First-principles data

- otherwise adsorbate-free Si$_{0.5}$Ge$_{0.5}$(001) 2×1 surface, epitaxially strained to Si (−2.0%), reaction GeH3* → GeH2* + H* (decomposition of an adsorbed fragment; the group's H moves to a surface Si atom that is three or more bonds from its site, and its Ge atom bonds to a surface Ge atom that is two bonds from its site) at the two atoms of one dimer (Si-GeH3 and Si-H), surface cell area 2.36 nm²: r2SCAN+rVV10 (remark: a structure isn't fully relaxed; one random arrangement of the alloy; the reference surface relaxed to a lower form) zero-point correction to the activation barrier -0.11 eV
- diamond(111), with one H on each top C atom, etch step (*C)3CH + H(g) → (*C)2CH2 + *C• (H• breaking the C-C back bond), 0.88 nm² cell: r2SCAN+rVV10 zero-point correction to the activation barrier (from the adsorbed state) 0.06 eV, zero-point correction to the transition-state energy (relative to the separated reactants) 0.08 eV, zero-point correction to the adsorption energy before reaction 0.01 eV, zero-point correction to the reaction energy (from the separated reactants to the product) 0.29 eV
- otherwise H-terminated Ge(110), reaction GeH3SiH3(g) → GeH2SiH3* + H* (dissociative adsorption) at two bonded surface atoms (bare Ge and bare Ge), surface cell area 1.36 nm²: r2SCAN+rVV10 zero-point correction to the activation barrier (from the adsorbed state) -0.03 eV, zero-point correction to the transition-state energy (relative to the separated reactants) -0.02 eV, zero-point correction to the adsorption energy before reaction 0.01 eV, zero-point correction to the reaction energy (from the separated reactants to the product) 0.04 eV
- α-cristobalite SiO2(101) with 2.4 OSiMe3 and 2.4 OH per nm², etch step (*O)Si(CH3)3 + HF(g) + NH3(g) → *OH + NH3(g) + SiF(CH3)3(g) (HF breaking the last Si-O back bond, with NH3 as the proton's relay), 1.63 nm² cell: r2SCAN+rVV10 zero-point correction to the activation barrier (from the adsorbed state) 0.07 eV, zero-point correction to the transition-state energy (relative to the separated reactants) 0.25 eV, zero-point correction to the reaction energy (from the separated reactants to the separated products) 0.09 eV
- clean (110) surface of GaSb, reaction SiH4(g) → SiH3* + H* (dissociative adsorption; SiH3 goes to the Ga atom and H to the Sb atom) at two bonded surface atoms (bare Ga and bare Sb), surface cell area 1.58 nm²: r2SCAN+rVV10 zero-point correction to the activation barrier (from the adsorbed state) -0.08 eV, zero-point correction to the transition-state energy (relative to the separated reactants) -0.05 eV, zero-point correction to the adsorption energy before reaction 0.03 eV, zero-point correction to the reaction energy (from the separated reactants to the product) -0.02 eV
- hydroxylated rutile SnO$_{2}$(110) (4.7 terminal OH nm⁻², 4.7 bridging OH nm⁻²), reaction OH* + H2S → SH* + H2O (surface group's replacement), surface cell area 1.29 nm²: r2SCAN+rVV10 (remark: sensitive to the slab's thickness) zero-point correction to the activation barrier (from the adsorbed state) 0.03 eV, zero-point correction to the transition-state energy (relative to the separated reactants) 0.10 eV, zero-point correction to the adsorption energy before reaction 0.07 eV, zero-point correction to the reaction energy (from the separated reactants to the separated products) 0.05 eV
- unpassivated GaAs(110) surface, etch step (*As)2(*AsH)GaCl → the surface without it + GaCl(g) (GaCl leaving; once the site has reacted with 1 HCl), 1.35 nm² supercell: r2SCAN+rVV10 (remark: a structure isn't fully relaxed; it's only for a move to another site; the saddle may be that of another motion) zero-point correction to the activation barrier -0.06 eV
- hydroxylated α-Al2O3(0001), with 15.3 bridging OH per nm², reaction O-SiH(NMe2)2* + H2O → O-SiH(NMe2)(OH)* + HNMe2 (co-reactant's ligand exchange; following O-H* + SiH(NMe2)3 → O-SiH(NMe2)2* + HNMe2; the grafted Si is bonded to one O of the surface), 1.37 nm² cell: r2SCAN+rVV10 zero-point correction to the activation barrier (from the adsorbed state) -0.02 eV, zero-point correction to the transition-state energy (relative to the separated reactants) 0.06 eV, zero-point correction to the adsorption energy before reaction 0.08 eV, zero-point correction to the reaction energy (from the separated reactants to the separated products) 0.10 eV
- otherwise H-covered Si(001)-2×1, reaction Si4H10(g) → Si2H5* + Si2H5* (dissociative adsorption) at neighbouring atoms of two dimers in one row (bare Si and bare Si), 2.36 nm² cell: r2SCAN+rVV10 zero-point correction to the activation barrier (from the adsorbed state) 0.00 eV, zero-point correction to the transition-state energy (relative to the separated reactants) -0.02 eV, zero-point correction to the adsorption energy before reaction -0.02 eV, zero-point correction to the reaction energy (from the separated reactants to the product) 0.03 eV
- hydroxylated monoclinic ZrO2(-111), with 2.3 terminal OH, 2.3 bridging OH and 2.3 H2O per nm², reaction O-H* + WF6 → O-WF5* + HF (first ligand exchange), 1.33 nm² cell: r2SCAN+rVV10 (remark: the saddle covers only a later part of the step) zero-point correction to the activation barrier (from the adsorbed state) -0.10 eV, zero-point correction to the transition-state energy (relative to the separated reactants) 0.00 eV
- β-ZrF$_{4}$(100) with one ZrF$_{4}$ adunit, ligand transfer F* + BCl3 → Cl* + BFCl2, which hands Cl to the added Zr atom (originally bonded to 6 F), surface unit cell of 1.54 nm²: r2SCAN+rVV10 zero-point correction to the activation barrier (from the adsorbed state) -0.01 eV, zero-point correction to the transition-state energy (relative to the separated reactants) 0.01 eV, zero-point correction to the adsorption energy before reaction 0.04 eV, zero-point correction to the reaction energy (from the separated reactants to the separated products) 0.02 eV
- a-Si$_{2}$N$_{2}$O (1.7 NH$_{2}$ nm⁻², 3.4 OH nm⁻², 3.4 NH nm⁻²), etch step (*N)(*O)2Si(NH2) + HF(g) + H2O(g) → (*N)(*O)SiF(NH2) + *OH + H2O(g) (HF breaking the Si-O back bond, with H2O as the proton's relay), Si site with initial bond lengths Si-O 1.63, 1.64 Å and Si-N 1.71, 1.72 Å, breaking the 1.63 Å bond, 1.18 nm² cell: r2SCAN+rVV10 (remark: one patch of a glass that a learned potential made; one site of one small amorphous model; the surface is metastable, as it has a lower form) zero-point correction to the activation barrier (from the adsorbed state) -0.05 eV, zero-point correction to the transition-state energy (relative to the separated reactants) 0.17 eV, zero-point correction to the co-adsorption energy of both molecules before reaction 0.22 eV